Simulation summary

ordered K₀.₅Na₀.₅NbO₃ (R3, #146) | DFT-PBEsol | heat of formation: -2.6 eV atom⁻¹
FeRhIr₄ (P4/mmm, #123) | DFT-r2SCAN | volume per atom: 14 Å³/atom
LaCuSiH (P3m1, #156) | DFT-PBEsol | ω_log: 23.1 meV | intrinsic London penetration depth: 58 nm | ξ_clean: 441 nm | relative width of the superconducting gap distribution on the Fermi surface: 38 % | electron–phonon coupling constant times mean square phonon energy: 1118 meV²
NaCaSb (P6̄2m, #189) | DFT-r2SCAN | electronic contribution to the dielectric constant: 8.38
Li₆Mg₅In₄Cl₂₀ (C2/m, #12) | r2SCAN+rVV10 | net spin moment: 0.0 μ_B/atom
K₂Cu₂HfTe₄ (C222, #21) | r2SCAN+rVV10 | calculated density: 5.55 g cm⁻³ | signed distance to the hull of all other phases (positive above): 6 meV/atom | cohesive energy per atom: 3.81 eV atom⁻¹
AgS (R3m, #160), element: S | r2SCAN, initial state alone | average S 2p3/2 binding energy in the initial-state approximation: 161.77 eV | site-to-site spread (max − min) of S 2p3/2 binding energies in the initial-state approximation: 3.81 eV
PbInTe₂ (R3̄m, #166) | PBEsol with the coupling to phonons | Sommerfeld coefficient: 7.78 mJ/(mol K²)